Simulation summary

Hf2Si2O5N2 in the amorphous state, one H2O molecule, at one cell's bottleneck, in a ring of 2 Hf, 4 Si, 1 N and 5 O atoms, centred 1.72 Å from the nearest atom of the undisturbed glass, closest contact H to O 1.38 Å by transition-state theory on r2SCAN+rVV10 (remark: not checked against measurements; a learned potential made the glass; for the intact gas, which may also react with the glass; uncertain by an order of magnitude or more; a real film may be far more permeable) → log₁₀[P/(mol m⁻¹ s⁻¹ Pa⁻¹)] (that cell, dilute gas, 200 °C) -27.0, log₁₀[P/(mol m⁻¹ s⁻¹ Pa⁻¹)] (that cell, dilute gas, 400 °C) -23.8, log₁₀[P/(mol m⁻¹ s⁻¹ Pa⁻¹)] (that cell, dilute gas, 900 °C) -20.5